ωB97M-V//r2SCAN+rVV10 predicts that MoCl5 adsorption on clean Ia-3 Y2O3(111) (0.52 intact molecules per nm²) (remark: not checked against measurements; at best metastable, as a reacted form is lower in r2SCAN+rVV10) has an E_ads (negative for stable adsorption) of -4.46 eV. optB88-vdW//rev-vdW-DF2 predicts that chd adsorbed on Si/Ti-terminated C54-TiSi2(131) (axes a < b < c) (chd: 1,3-cyclohexadiene) (remark: the same calculation in rev-vdW-DF2 missed its lab check) has an adsorption energy (negative values indicate binding) of -1.79 eV and an E_form using CH4 gas and H2 gas as references of 4.71 eV. r2SCAN+rVV10 gives HfBr4 on hydroxylated α-Al2O3(0001) with 15.3 bridging OH per nm² (0.73 intact molecules per nm²) (remark: not checked against measurements) an E_ads (negative for stable adsorption) of -2.73 eV. RPBE-D3//r2SCAN+rVV10 predicts that Mo(CO)6 on amorphous SiO2 (4.1 F per nm²) (0.69 intact molecules per nm²) (remark: not checked against measurements; one small patch, and a learned potential made the glass; the surface is metastable, as it has a lower form) has an E_ads (negative for stable adsorption) of -0.57 eV. RPBE//rev-vdW-DF2 predicts that HF(ads) on F-precovered Mo(110) with an F areal density of 10.7 × 10^14 cm⁻² (in-plane cell area 1.12 nm²) (remark: the same calculation in rev-vdW-DF2 missed its lab check on clean surfaces; an adsorbed state may be short-lived; the layer has a lower arrangement that the search missed) has an adsorption energy (negative values indicate binding) of -0.09 eV and a change in adsorption energy relative to the clean surface (positive = weaker binding) of -0.04 eV. ωB97M-V//r2SCAN+rVV10 predicts that HCl/Ge(100)-(2×1)-Cl (one Cl bonded to each dimer atom) (0.78 intact molecules per nm²) (remark: not checked against measurements) has an E_ads (negative for stable adsorption) of -0.15 eV. HSE06-D3//r2SCAN+rVV10 gives AlMe3 adsorbed on bare β-Si3N4(0001) (coverage 0.67 per nm², intact) (remark: not checked against measurements; counts from the monomer, though the vapour can be largely dimers; the surface is metastable, as it has a lower form; at best metastable, as a reacted form is lower in r2SCAN+rVV10) an E_ads (negative for stable adsorption) of -3.17 eV. RPBE-D3//r2SCAN+rVV10 gives ZnMe2 adsorbed on bare β-Ga2O3(010) (coverage 0.73 per nm², intact) (remark: not checked against measurements; the surface is metastable, as it has a lower form; at best metastable, as a reacted form is lower in r2SCAN+rVV10) an E_ads (negative for stable adsorption) of -1.28 eV. RPA+rSE@PBEsol//r2SCAN+rVV10 predicts that hydroxylated rutile SnO2(110) with 4.7 terminal OH and 4.7 bridging OH per nm², with HCl adsorbed (0.78 intact molecules per nm²) (remark: not checked against measurements; depends on the slab's thickness; at best metastable, as a reacted form is lower in r2SCAN+rVV10) has an E_ads (negative for stable adsorption) of -0.36 eV. r2SCAN+rVV10 gives BuSH adsorbed on bare θ-TaN(0001), ending in Ta (1.12 intact molecules per nm²) (remark: this method missed its lab check; the surface is metastable, as it has a lower form; at best metastable, as a reacted form is lower in r2SCAN+rVV10) an E_ads (negative for stable adsorption) of -2.59 eV. r2SCAN+rVV10 gives pyridine adsorbed on fluorinated anatase TiO2(101), with 5.2 terminal F and 5.2 bridging F per nm² (0.86 intact molecules per nm²) (remark: not checked against measurements) an E_ads (negative for stable adsorption) of -0.83 eV. RPBE gives atomic fluorine on the bare TiN(100) surface (coverage of 0.86 nm⁻²) (remark: the same calculation in r2SCAN+rVV10 missed its lab check) an E_ads (negative for stable adsorption) of -5.14 eV and an adsorption energy E_ads, with ½ E(F2) as the adsorbate reference of -4.16 eV. r2SCAN+rVV10 predicts that TiF4 on hydroxylated monoclinic HfO2(-111) with 2.3 terminal and 2.3 bridging OH per nm² (0.76 intact molecules per nm²) (remark: not checked against measurements; distant slab atoms move, so it may depend on the cell's size) has an E_ads (negative for stable adsorption) of -3.02 eV. rev-vdW-DF2//r2SCAN+rVV10 predicts that SiF4 adsorbed on unsupported graphene (0.77 intact molecules per nm²) (remark: not checked against measurements) has an E_ads (negative for stable adsorption) of -0.21 eV. optB88-vdW//rev-vdW-DF2 gives Rh(acac)3 adsorbed on Si-terminated MnP-type RhSi(011) (axes b < a < c) precovered with 2.5 N(CH3)2 per nm² (1.58 nm² cell, acac: acetylacetonate) (remark: the same calculation in rev-vdW-DF2 missed its lab check on clean surfaces) an adsorption energy (negative values indicate binding) of -1.50 eV. r2SCAN+rVV10 gives HfCl4/AlN(10-10) with Al–F capping on every top Al and N–H capping on every top N (1.08 intact molecules per nm²) (remark: not checked against measurements) an E_ads (negative for stable adsorption) of -1.39 eV.